| formula | system | theory | remark | result |
|---|---|---|---|---|
| α-cristobalite SiO2(101) with a single-silanol surface concentration of 4.9 × 10¹⁴ cm⁻² | reaction O-BCl2* + N2H4 → O-BCl(NHNH2)* + HCl (co-reactant's ligand exchange; following O-H* + BCl3 → O-BCl2* + HCl; the grafted B is bonded to one O of the surface), 1.63 nm² cell | HSE06-D3(BJ)//r²SCAN+rVV10 with a CCSD(T) cluster correction | r2SCAN+rVV10 missed its lab check on barriers; the saddle covers only part of the step | E_a (from the adsorbed state) 1.01 eV; transition state energy E_TS referenced to the non-interacting reactants -0.73 eV; effective activation barrier E_eff (maximum height of any state above any preceding state, desorption included) 1.34 eV |
| Si(110) surface with each topmost Si atom bonded to one H atom | etch step (*Si)(*SiH)2Si• + PF5(g) → (*Si)(*SiH)2SiF + PF4(g) (the dangling bond taking F from PF5), 1.25 nm² cell | RPBE//r²SCAN+rVV10 | r2SCAN+rVV10 missed its lab check on barriers; semilocal DFT tends to lower or remove radicals' barriers | energy barrier from the adsorbed reactants to the transition state 0.53 eV; transition state energy E_TS referenced to the free reactants 0.90 eV; reverse activation energy relative to the adsorbed products 1.24 eV; ΔE_overall (maximum of later-state minus earlier-state energy, incl. desorption) 0.90 eV |
| dimer-reconstructed diamond(100)-(2×1) capped with one F per dimer atom | etch step (*C)2(*CF)CF + HF(g) → (*C)2CF2 + *CHF (HF breaking the C-C dimer bond), 1.01 nm² cell | RPBE//r²SCAN+rVV10 | r2SCAN+rVV10 missed its lab check on barriers | energy barrier from the adsorbed reactants to the transition state 6.78 eV; transition state energy E_TS referenced to the free reactants 6.82 eV; reverse barrier height 0.24 eV; overall energy barrier (largest rise from any state to a later one) 6.82 eV |
| bixbyite-structure In2O3(111) surface hydroxylated with 3.4 bridge-bonded OH per nm² | reaction O-InMe2* + O3 → O-InMe(CH2-OOOH)* (oxidant's insertion; following O-H* + InMe3 → O-InMe2* + CH4; the grafted In is bonded to one O and one OH of the surface), 1.78 nm² cell | RPBE//r²SCAN+rVV10 | not checked against measurements; a higher saddle may lie on the way; a lower path may exist; one determinant describes ozone poorly | activation barrier from the adsorbed state 0.51 eV; relative energy of the transition state (zero = separated reactants) 0.82 eV; activation energy of the reverse reaction 2.23 eV; overall energy barrier (largest rise from any state to a later one) 0.82 eV |
| hydrogen-passivated (2×1) reconstruction of the germanium (001) surface, outside the reaction site | reaction CH3* + H* → CH4(g) (recombinative desorption) at the two atoms of one dimer (Ge-CH3 and Sn-H), 2.56 nm² cell | HSE06-D3(BJ)//r²SCAN+rVV10 | r2SCAN+rVV10 missed its lab check on barriers; the surface rearranged as it relaxed | energy barrier 2.10 eV; reverse activation energy from the adsorbed products 1.65 eV |
| β-Si3N4(0001) functionalized with 6.0 NH2 and 6.0 NH per square nanometer | reaction N-H* + B(OiPr)3 → N-B(OiPr)2* + iPrOH (first ligand exchange), 1.50 nm² cell | RPBE//r²SCAN+rVV10 | r2SCAN+rVV10 missed its lab check on barriers; a higher saddle may lie on the way | E_a (from the adsorbed state) 2.04 eV; transition state energy E_TS referenced to the non-interacting reactants 2.52 eV; reverse activation energy relative to the adsorbed products 1.55 eV; effective activation barrier E_eff (maximum height of any state above any preceding state, desorption included) 2.52 eV |
| a-Si:H (10% H, H12Si108 cell) | reaction Si-H + HCl → Si-Cl + H2 of one molecule with one Si-H bond, at one 1.5 Å bond picked as typical, with the attacked Si bonded to H at 1.50, Si at 2.33, Si at 2.35 and Si at 2.48 Å, and the leaving H to 1 Si | PBE0-D3(BJ) on r²SCAN+rVV10 geometries | barely checked against measurements; a learned potential made the glass; probably about 0.2 eV too low, to judge by coupled cluster on molecules | E_a (from the molecule's lowest state next to the bond) 0.34 eV |
| otherwise hydrogen-covered GaN(0001) surface | reaction H2O(g) + CH3* → OH* + CH4(g) (exchange with a surface group; the molecule's H atom bonds to the surface group's C atom, and the rest of the molecule stays on the surface) at a surface Ga atom, H on three top atoms in four, a neighbouring Ga bears H, 1.05 nm² cell | ωB97M-V//r²SCAN+rVV10 | not checked against measurements | activation barrier from the adsorbed state 1.01 eV; relative energy of the transition state (zero = separated reactants) -0.38 eV; reverse activation energy from the adsorbed products 0.58 eV |
| otherwise H-covered Si(001)-2×1 with rebonded SB steps | reaction CH3* + H* → CH4(g) (recombinative desorption) at two neighbouring rebonded atoms at a step's foot (Si-CH3 and Ge-H), 4.73 nm² cell | HSE06-D3(BJ)//r²SCAN+rVV10 | r2SCAN+rVV10 missed its lab check on barriers; a state with two lone dangling bonds may have a lower, spin-polarized form | energy barrier 2.75 eV; reverse activation energy from the adsorbed products 1.11 eV |
| adsorbate-free Cu(100) | reaction AlMe3 → AlMe2* + Me* (dissociative adsorption), 1.01 nm² cell | rev-vdW-DF2//r²SCAN+rVV10 | r2SCAN+rVV10 missed its lab check on barriers; the saddle may be that of another motion | activation barrier from the adsorbed state 0.29 eV; relative energy of the transition state (zero = separated reactants) -0.66 eV; activation energy of the reverse reaction 0.13 eV; overall energy barrier (largest rise from any state to a later one) 0.29 eV |
| Ge(100)-2×1 with the dangling bond of every dimer atom saturated by one H | etch step (*Ge)GeBr3 → *GeBr + GeBr2(g) (GeBr2 leaving; once the site has reacted with 2 HBr), 1.28 nm² cell | r²SCAN+rVV10 | this method missed its lab check on barriers; the products lie above the transition state; the saddle covers only part of the step | activation energy E_a 0.69 eV; ΔE_overall (maximum of later-state minus earlier-state energy, incl. desorption) 1.09 eV |
| 2×2-reconstructed InN(0001) surface with N adatoms and H coverage | reaction Zn(C2H5)2(g) + H* → ZnC2H5* + C2H6(g) (exchange with a surface group; the molecule's C atom bonds to the surface group's H atom, and the rest of the molecule stays on the surface) at a surface N adatom, 1.30 nm² cell | RPBE//r²SCAN+rVV10 | not checked against measurements; a barrierless path may exist; a higher saddle may lie on the way | transition-state energy relative to an intermediate 1.56 eV; relative energy of the transition state (zero = separated reactants) 1.40 eV; E_a,rev (from an intermediate) 2.10 eV |
| amorphous Na2Si2O5 | reaction Na-O + NH3 → Na-NH2 + H-O of one molecule with one Na-O bond, at one 2.27 Å bond picked for a low transition state, with the attacked Na bonded to 4 O, and the leaving O to 1 Si and 3 Na at angles of 88°, 120° and 139° to the bond | r²SCAN+rVV10 | barely checked against measurements; a learned potential made the glass; other bonds change too; probably about 0.2 eV too low, to judge by coupled cluster on molecules; the search is unsure in glasses with a metal; a higher saddle may lie on the way | E_a (from the molecule's lowest state next to the bond) 1.20 eV |
| hydroxylated hexagonal La2O3(0001) surface with 10.0 OH/nm² | reaction OH* + H2O2 → OOH* + H2O (surface group's replacement), 1.20 nm² cell | HSE06-D3(BJ)//r²SCAN+rVV10 | not checked against measurements; a higher saddle may lie on the way; the barrier may be largely the molecule's release from another site; the product isn't quite the equation's | activation barrier from the adsorbed state 0.51 eV; relative energy of the transition state (zero = separated reactants) -0.74 eV; reverse activation energy from the adsorbed products 0.01 eV; ΔE‡_overall, largest rise from any state to a subsequent one, desorption step included 0.91 eV |
| θ-TaN(0001), with a full layer of NH in the places of the next N | reaction N-H* + Hf(NMe2)4 → N-Hf(NMe2)3* + HNMe2 (first ligand exchange), 0.89 nm² cell | r²SCAN+rVV10 | this method missed its lab check on barriers; a higher saddle may lie on the way; crowded by its periodic images; its electronic state is in doubt | activation barrier from the adsorbed state 0.57 eV; relative energy of the transition state (zero = separated reactants) -0.46 eV; reverse activation energy from the adsorbed products 0.60 eV |
| bare Pt(111) | reaction NMe2* → MeN=CH2* + H* (ligand's decomposition on a metal; following HNMe2 → NMe2* + H), 1.07 nm² cell | RPBE//r²SCAN+rVV10 | its electronic state is in doubt | energy barrier 0.29 eV; activation energy of the reverse reaction 0.71 eV |
| uncovered MgO(100) surface | reaction AlMe3 → AlMe2* + Me* (dissociative adsorption), 1.41 nm² cell | ωB97M-V//r²SCAN+rVV10 | r2SCAN+rVV10 missed its lab check on barriers | activation barrier from the adsorbed state 2.09 eV; relative energy of the transition state (zero = separated reactants) 0.08 eV; activation energy of the reverse reaction 0.03 eV |
| rutile-structured SnO2 (110) surface without adsorbates | etch step *OH + *OH → *O + H2O(g) (H2O forming from OH and a neighbouring OH; once the site has reacted with 2 HF), 1.29 nm² cell | RPBE//r²SCAN+rVV10 | not checked against measurements; sensitive to the slab's thickness; the initial surface may have a lower form | activation energy E_a 2.06 eV; reverse activation energy relative to the adsorbed products 0.78 eV |
| GaF3(01-12) at its fivefold site | ligand transfer F* + B(CH3)3 → CH3* + BF(CH3)2, which hands CH3 to a top Ga atom (originally bonded to 5 F), 2.01 nm² cell | rev-vdW-DF2//r²SCAN+rVV10 | r2SCAN+rVV10 missed its lab check on barriers; a lower path may exist | intrinsic activation energy (relative to the adsorbed reactant) 0.22 eV; apparent activation barrier relative to the separated reactants -0.37 eV; reverse activation energy from the adsorbed products 0.70 eV |
| bare (110) facet of InP | etch step *InCl + HCl(g) → *InCl-Cl + H (on 1 P), where Cl is shared with In (HCl splitting its H-Cl bond; once the site has reacted with 1 HCl), 1.47 nm² cell | RPBE//r²SCAN+rVV10 | not checked against measurements; a higher saddle may lie on the way; the saddle covers only a later part of the step | transition-state energy relative to the initial state of the path 0.64 eV; apparent activation barrier relative to the separated reactants -0.33 eV |
| unpassivated InAs(110) surface | etch step CH3F(g) → CH3 (on 1 As) + F (on 1 In) (CH3F breaking its C-F bond), 1.57 nm² cell | RPBE//r²SCAN+rVV10 | not checked against measurements | energy barrier from the adsorbed reactants to the transition state 0.87 eV; transition state energy E_TS referenced to the free reactants 0.87 eV; reverse barrier height 1.58 eV |
| bare Al(111) | reaction SiH3* → SiH2* + H* (further dissociation; following SiH4 → SiH3* + H*; the grafted Si is bonded to one Al of the surface), 1.10 nm² cell | rev-vdW-DF2//r²SCAN+rVV10 | not checked against measurements | energy barrier 0.36 eV |